Simulation summary

Formula  System  Theory  Remark  Dipolar ⁶³Cu hyperfine coupling A_dip (A∥ = A_iso + 2A_dip) [MHz]
c-boron nitride  Cu at the B position, charge +1, spin 3/2, about Td symmetry, nucleus: Cu with 4 N at 1.80 Å, part of the defect and with the most spin  PBEsol on HSE06 geometries  transition-metal guests' couplings missed their lab check; the orbital term is left out, and may be large  0.00